Simulation summary

We ran DFT (LDA) on Ti2AlAg (P4/mmm) and found that its DOS within ~0.2 eV of EF is 1.242 states/eV per atom and its mean Fermi speed is 2.861 10⁵ m/s. When Ti3Co2Cu (P-3m1) is calculated with MS1, the DOS within ~0.2 eV of EF is 0.563 states/eV per atom, the spin polarisation of the electronic states near the Fermi level is 23.82 % and the maximum local spin moment is 1.478 Bohr magnetons. We ran r²SCAN+rVV10+SOC on LaAuZn2Ga (I4mm) and found that its DOS within ~0.2 eV of EF is 0.444 states/eV per atom. We ran r²SCAN-L on ordered TaZr0.5Ti0.5N2 (Cmmm) (remark: doubtful: the k-mesh, or the interpolation on it, may be too coarse) and found that its DOS within ~0.2 eV of EF is 0.399 states/eV per atom. When BaCa2LaIr (P4/mmm) is calculated with r²SCAN+rVV10, the DOS within ~0.2 eV of EF is 0.749 states/eV per atom. We ran MS-B86bl on TaPd (P4/nmm) (-0.8% uniaxial strain along [100]) and found that its DOS within ~0.2 eV of EF is 0.508 states/eV per atom, its mean Fermi speed is 4.744 10⁵ m/s, its E_strained − E_unstrained is 0.415 meV atom⁻¹ and its uniaxial stress σ (positive in tension) is -0.899 GPa. When ordered HgGa0.5Al0.5 (C2/m) (at the lattice parameters of Zn2GaAl) is calculated with DFT-PBEsol, the DOS within ~0.2 eV of EF is 0.303 states/eV per atom and the mean Fermi speed is 12.57 10⁵ m/s. We ran DFT (r2SCAN) on TiGe (P63/mmc) and found that its DOS within ~0.2 eV of EF is 0.285 states/eV per atom, its mean Fermi speed is 3.425 10⁵ m/s, its unscreened plasma energy averaged over polarisation directions is 2.362 eV, its unscreened plasma energy in the basal plane is 2.202 eV, its Drude plasma frequency for light polarized along c is 2.654 eV and its product of resistivity and electron mean free path, averaged over directions is 38.65 10⁻¹⁶ Ω m². We ran LAK on Mg2AuZn3 (R-3m) and found that its DOS within ~0.2 eV of EF is 0.234 states/eV per atom. When Y4Rh3Pd (P4/mmm) is calculated with DFT (LDA), the DOS within ~0.2 eV of EF is 0.513 states/eV per atom. When In3AsSb2 (P3m1) is calculated with DFT-PBEsol, the DOS within ~0.2 eV of EF is 0.048 states/eV per atom. We ran SCAN on LaTiAs (P4/nmm) and found that its DOS within ~0.2 eV of EF is 0.860 states/eV per atom. We ran DFT-PBEsol on LaAg2 (I4/mmm) and found that its DOS within ~0.2 eV of EF is 0.662 states/eV per atom, its mean Fermi speed is 4.805 10⁵ m/s, its isotropic shear modulus μ (Hill approximation) is 17.40 GPa, its Young's modulus E in the Hill approximation is 48.22 GPa, its elastic stiffness constant C11 is 70.95 GPa and its elastic stiffness constant C12 is 64.00 GPa. We ran SG4 on Pb5SiC2 (R3m) and found that its DOS within ~0.2 eV of EF is 0.291 states/eV per atom. When TiPt6Pd (P4/mmm) ((001)-plane biaxial strain: +2%) is calculated with mTASK, the DOS within ~0.2 eV of EF is 0.846 states/eV per atom. When Ag3Zn (P63/mmc) is calculated with DFT-PBEsol, the DOS within ~0.2 eV of EF is 0.252 states/eV per atom. We ran DFT-PBEsol on Ag2HfZn3 (P4/mmm) (at the lattice parameters of Mg2HfZn3) and found that its DOS within ~0.2 eV of EF is 0.442 states/eV per atom, its unscreened plasma energy averaged over polarisation directions is 5.608 eV, its unscreened plasma energy in the basal plane is 5.918 eV, its Drude plasma frequency for light polarized along c is 4.928 eV, its product of resistivity and electron mean free path, averaged over directions is 11.16 10⁻¹⁶ Ω m² and its basal-plane ρλ is 9.751 10⁻¹⁶ Ω m². When Zr2AuZn (P4/mmm) is calculated with DFT (LDA), the DOS within ~0.2 eV of EF is 0.944 states/eV per atom and the mean Fermi speed is 3.623 10⁵ m/s. When Mg2PtCu (Fm-3m) is calculated with hybrid DFT (HSE06), the DOS within ~0.2 eV of EF is 0.270 states/eV per atom and the mean Fermi speed is 11.98 10⁵ m/s. When ScHf2B6 (P6/mmm) is calculated with r²SCAN+rVV10, the DOS within ~0.2 eV of EF is 0.144 states/eV per atom. When Ti5Mo (Cmmm) is calculated with LDA (VWN), the DOS within ~0.2 eV of EF is 1.466 states/eV per atom. When YAu2Si2 (I4/mmm) ([110]–[001] shear strain: +2.25%) is calculated with r²SCAN+SOC, the DOS within ~0.2 eV of EF is 0.231 states/eV per atom, the E_strained − E_unstrained is 1.928 meV atom⁻¹ and the tangential stress is 1.492 GPa. We ran optB86b-vdW on MoPt3 (P63/mmc) and found that its DOS within ~0.2 eV of EF is 0.723 states/eV per atom. When ordered Mg0.2Hg0.8O (I4/m) is calculated with DFT (LDA), the DOS within ~0.2 eV of EF is 0.319 states/eV per atom. When ordered Ge1.5Si1.5C (Cm) is calculated with AM05, the DOS within ~0.2 eV of EF is 0.102 states/eV per atom. We ran r²SCAN+SOC on InGa2B2Bi5 (R3m) and found that its DOS within ~0.2 eV of EF is 0.162 states/eV per atom. When NbS (I41md) is calculated with r²SCAN+SOC, the DOS within ~0.2 eV of EF is 0.545 states/eV per atom and the mean Fermi speed is 4.686 10⁵ m/s. When Mg3Si2 (P4/mbm) is calculated with hybrid DFT (HSE06), the DOS within ~0.2 eV of EF is 0.232 states/eV per atom. When TiPtAg (I4mm) (at the lattice parameters of TiNiAg) is calculated with hybrid DFT (HSE06), the DOS within ~0.2 eV of EF is 0.285 states/eV per atom and the mean Fermi speed is 5.698 10⁵ m/s. When Zr3Ti2Zn (P4/mmm) is calculated with DFT-PBEsol, the DOS within ~0.2 eV of EF is 1.326 states/eV per atom, the isotropic shear modulus μ (Hill approximation) is 32.10 GPa, the Young's modulus E in the Hill approximation is 87.28 GPa, the elastic stiffness constant C11 is 144.1 GPa, the elastic stiffness constant C12 is 64.11 GPa and the elastic stiffness constant C13 is 98.80 GPa. When LaAu2Cu2 (I4/mmm) is calculated with SOGGA, the DOS within ~0.2 eV of EF is 0.418 states/eV per atom. We ran r²SCAN+rVV10 on Ta2W2Al (I4/mmm) (at the lattice parameters of Ta2W2Cu) and found that its DOS within ~0.2 eV of EF is 0.785 states/eV per atom.